First-principles data

| formula | space group | functional | remark | result | experiment |
|---|---|---|---|---|---|
| SrBaRb2I6 | R3 | GGA-PBEsol | - | average high-frequency dielectric constant 3.157; direction-averaged n(0) 1.777; refractive index difference ne − no -0.006 | - |
| SbNbO4 | I41/a | r2SCAN+D3(BJ)-ATM | - | average high-frequency dielectric constant 7.223; direction-averaged n(0) 2.688; refractive index difference ne − no -0.258 | SbNbO4 (stibiocolumbite, Pna21): refractive index 2.419 (at 589 nm, middle principal value, natural mineral, may contain Ta) |
| Al2Si2O7 | C2/m | r2SCAN+D3(BJ)-ATM | - | average high-frequency dielectric constant 2.890; direction-averaged n(0) 1.700 | Al2Si2O7 (high-pressure phase): refractive index 1.757 (at 589 nm, mean index, synthesised above about 100 kbar, possible OH content) |
| InGa2P2As | I-4m2 | GGA-PBEsol | doubtful | average high-frequency dielectric constant 12.64; direction-averaged n(0) 3.555 | - |